Simulation summary

1. an isolated pair of neutral Mg and Br atoms, lowest electronic state found, classical scattering by the repulsive part of the potential, by centre-of-mass energy: scalar-relativistic r2SCAN (remark: not checked against measurements) σm at 100 eV 3.35 Å²
2. bare (110) face of RuAl, Ru atom (in C10H9Ru; bonded to 8 C, and to 2 Al and 2 Ru of the surface) of reacted RuCp2 (split into C10H9Ru (on Al and Ru) and H (on Ru)), coverage 1.00 per nm²: PBEsol ΔSCF on r2SCAN+rVV10 geometries (remark: not checked against measurements; other products may be lower; less sure for a transition metal in a compound) core-level Ru 3d5/2 binding-energy shift (relative to Ru bonded to 10 C in gaseous RuCp2, after adding the adsorbate-free surface's work function) -0.92 eV
3. Ni3Sn in Pmmn, with the a axis shorter than b: RPBE + Boltzmann transport (remark: the same calculation in r2SCAN missed its lab check) phonon-limited electrical resistivity along a at 373 K 10.1 μΩ cm, phonon-limited electrical resistivity along b at 373 K 14.0 μΩ cm, ρc(373 K), phonon-limited 11.1 μΩ cm, ρph,avg at 373 K (average over directions) 11.5 μΩ cm
4. SiClOH adsorbed on Si-terminated tetragonal WSi2(112): rev-vdW-DF2 (remark: this method missed its lab check) formation energy referenced to gas-phase H2O, SiH4, HCl and H2 -2.34 eV
5. Mo/N-terminated β-Mo2N(001) with adsorbed CH3CC: rev-vdW-DF2 (remark: this method missed its lab check) formation energy with CH4(g) and H2(g) as reference states 2.42 eV
6. gas-phase reaction SiH(CH3)3 → Si(CH3)2 + CH4: ωB97M-V//PBE0-D3(BJ) (remark: not checked against measurements) molar enthalpy of reaction at 298 K 217.6 kJ mol⁻¹
7. the reaction TiBr4(g) + 7/2 [AlH(CH3)2]2(g) → TiAl2(s) + 4 Al(CH3)2Br(g) + AlH2(CH3)(g) + 5 CH4(g): ωB97M-V with measured sublimation enthalpies and rev-vdW-DF2's formation energy of the solid (remark: this method missed its lab check) ΔrH(298 K) -2.31 eV
8. silicon, substitutional La (La_Si): DFT-r2SCAN nearest-neighbour La–Si distance, charge state +1 2.80 angstrom, off-center displacement of La (charge state +1) 1.13 angstrom, nearest-neighbour La–Si distance, charge state 0 2.89 angstrom, off-center displacement of La (charge state 0) 1.09 angstrom, nearest-neighbour La–Si distance, charge state -1 2.82 angstrom, off-center displacement of La (charge state -1) 1.14 angstrom
9. clean Ir(111) surface, C atom (in C2H6B; bonded to 3 H and B) of reacted BMe3 (split into C2H6B (on Ir) and CH3 (on Ir)), coverage 0.98 per nm²: r2SCAN ΔSCF on r2SCAN+rVV10 geometries (remark: not checked against measurements; other products may be lower) core-level C 1s binding-energy shift (relative to C bonded to 3 H and B in gaseous BMe3, after adding the adsorbate-free surface's work function) -1.40 eV, initial-state part of the C 1s shift (relative to C bonded to 3 H and B in gaseous BMe3, after adding the adsorbate-free surface's work function) 1.17 eV, final-state (screening) part of the C 1s shift (relative to C bonded to 3 H and B in gaseous BMe3, after adding the adsorbate-free surface's work function) -2.57 eV
10. clean Ru(0001) surface, reaction [C6H5N]H* + Hf(NMe2)4 → [C6H5N]Hf(NMe2)3* + HNMe2 (Hf(NMe2)4 = tetrakis(dimethylamido)hafnium) at a full inhibitor layer of aniline (bound by aniline → C6H6N* + ½ H2; 1.9 per nm²), 1.57 nm² cell, gas at 10 Pa: transition-state theory on optB88-vdW//r2SCAN+rVV10 (remark: not checked against measurements; with estimated vibrations) log10 of the net rate per site in s⁻¹ at 150 °C, ignoring competing reactions 1.2, log10 of the net rate per site in s⁻¹ at 250 °C, ignoring competing reactions -0.3, log10 of the net rate per site in s⁻¹ at 350 °C, ignoring competing reactions -1.3
11. silica, Si knock-on, α-quartz structure, bonded to 4 O, 180-atom cell at 0 K, kicked along [0.5 0.5 -1 -0.51], 36° from pointing at a bonded neighbour, on a line that passes 0.7 Å from the O atom 3.4 Å ahead, one trajectory after a recoil of 39.1 eV: r2SCAN molecular dynamics number of surviving O vacancies 0.00, number of surviving Si vacancies 0.00, number of displaced atoms remaining (interstitial, off-site or antisite) 14, number of replacement atoms (excluding antisites) 0.00, distance between the initial and final positions of the primary knock-on atom (PKA) 1.0 angstrom
12. lithium tantalate in R3c, LiNbO3-type structure, in shear on (11-20) along [1-100], other stresses relaxed: DFT-PBEsol (remark: not checked against measurements; in r2SCAN an instability sets in before the peak) γ_eng at τ_peak 17.5 %
13. bare NiAl(110), C atom (in a molecule with no bond to the surface; bonded to H, 2 C and Ru; one of 8 alike) of intact adsorbed Ru(EtCp)2, coverage 1.08 per nm²: r2SCAN ΔSCF on r2SCAN+rVV10 geometries (remark: not checked against measurements) initial-state part of the C 1s shift (relative to C bonded to H, 2 C and Ru in gaseous Ru(EtCp)2, 1.43, 1.43 and 2.18 Å from its heavy neighbours, after adding the adsorbate-free surface's work function) 0.54 eV
14. the reaction Ir(PF3)4* → Ir(PF3)3* + PF3* on Si-terminated IrSi(011) (axes b < a < c): RPBE//rev-vdW-DF2 (remark: this method puts whole depositions too far uphill) reaction energy at infinite separation of the adsorbed species -2.29 eV
15. amorphous TiO2 with 4.1 OH/nm², reaction [C6H6N]* + MoO2Cl2 → Cl* + [C6H6N]MoO2Cl at a full inhibitor layer of aniline (bound by aniline + OH* → C6H6N* + H2O; 2.7 per nm²), 1.46 nm² cell: rev-vdW-DF2//r2SCAN+rVV10 (remark: not checked against measurements; an unconfirmed saddle; one patch of a glass that a learned potential made) apparent barrier (transition state vs. separated reactants) -0.35 eV, activation barrier relative to the adsorbed state 0.84 eV
16. C2H2* + O* → CHC* + OH* on Rh(111): rev-vdW-DF2 C–H distance in the transition state, breaking bond 1.44 angstrom, length of the forming H-O bond in the transition state 1.22 angstrom, modulus of the imaginary harmonic frequency of the transition structure on a rigid slab 1614 cm-1, net atomic Bader charges summed over the adsorbate in the transition state -1.00 e, zero-point energy contribution to the forward activation barrier -0.18 eV